{"compound": "SiBr3", "space_group": "C2/m", "system": "+3.38% shear strain between [100] and [010]", "method": "CHGNet 0.3.0+D3(BJ) (machine-learned potential)", "remark": "without LO-TO splitting", "highest zone-center phonon [cm-1]": 428}
{"compound": "ordered Zn0.5Cd0.5B2H8", "space_group": "Cmm2, no. 35", "method": "LDA", "theoretical smallest direct gap [eV]": 3.465}
{"compound": "beta-quartz silicon(IV) oxide", "method": "TPSS", "remark": "doubtful", "hole mass (harmonic mean over directions) [m_e]": 2.792}
{"compound": "TiPt3S4Se4", "space_group": "P2/m, no. 10", "system": "same cell size and shape as ZrPt3S4Se4", "method": "r²SCAN+rVV10", "theoretical smallest direct gap [eV]": 0.464}
{"compound": "BiInAsSb", "space_group": "R3m, no. 160", "method": "LDA", "density of states within about 0.2 eV of the Fermi level [states/eV per atom]": 0.577}
{"compound": "Hf3N2O3", "space_group": "Cmcm, no. 63", "system": "+1.5% uniaxial strain parallel to [001]", "method": "MACE-MPA-0 (machine-learned potential)", "energy relative to the unstrained cell [meV/atom]": 2.216, "uniaxial stress, positive in tension [GPa]": 3.289}
{"compound": "ordered Hf0.8Zr0.2N", "space_group": "R-3m, no. 166", "method": "PBE", "volume [Å³/atom]": 11.7}
{"compound": "Mo7CrN8", "space_group": "P3m1, no. 156", "system": "+1.2% biaxial strain parallel to (0001)", "method": "PBEsol", "remark": "doubtful: the average over energy may be far from the value at the Fermi level itself, and can even change the other way", "density of states within about 0.4 eV of the Fermi level [states/eV per atom]": 0.429}
{"compound": "LaY", "space_group": "P-6m2, no. 187", "system": "+3.6% biaxial strain parallel to (0001)", "method": "PBEsol", "volume [Å³/atom]": 34.4}
{"compound": "zinc-blende Si0.5Ge0.5", "method": "GFN1-xTB (tight binding)", "shear modulus (Hill average) [GPa]": 39.40, "Young's modulus (Hill average) [GPa]": 100.9, "energy relative to the Pmma structure [meV/atom]": 18.29, "Poisson's ratio (Hill average)": 0.280, "Vickers hardness (empirical estimate) [GPa]": 5.949}
{"compound": "MnNiCl2I2", "space_group": "Cm, no. 8", "system": "+1.6% uniaxial strain parallel to [001]", "method": "rev-vdW-DF2", "largest spin moment on one atom [μB]": 4.354, "energy relative to the unstrained cell [meV/atom]": 0.826, "uniaxial stress, positive in tension [GPa]": 0.762}
{"compound": "Mo2N", "space_group": "R-3m", "method": "LDA", "density of states within about 0.2 eV of the Fermi level [states/eV per atom]": 0.577, "mean Fermi velocity [10⁵ m/s]": 4.024}
{"compound": "CuSbS2", "space_group": "R-3m", "system": "on the lattice of CuSbSe2", "method": "r²SCAN+SOC", "theoretical band gap [eV]": 0.26, "measured": "CuSbS2 (Pnma): band gap = 1.5 eV (direct, p-type)"}
{"compound": "Y3Al2InN6", "space_group": "P31m, no. 157", "method": "LDA", "theoretical smallest direct gap [eV]": 1.331}
{"compound": "ScGaO3", "space_group": "R3c, no. 161", "method": "HSE06", "theoretical band gap [eV]": 5.68}
{"compound": "GeMnFe3O7", "space_group": "P63, no. 173", "method": "r2SCAN", "largest spin moment on one atom [μB]": 3.660}